r2SCAN+D3(BJ) run on tetradymite-type Bi2Te2Se, uniaxial strain ∥ [1-100]: +3% finished: lattice constant a = 4.393 Å, c = 30.41 Å, mass per unit volume = 7.507 g/cm3, ⟨dNN⟩ = 3.057 Å, shortest Te–neighbor distance in the first coordination shell = 3.046 Å, longest center-to-vertex distance in the Te coordination polyhedron = 3.063 Å; vs observed: unstrained Bi2Te2Se (kawazulite, R-3m): density = 7.5 g/cm³; unstrained Bi2Te2Se (tetradymite type, R-3m): a = 4.28, c = 29.86 Å (hexagonal axes)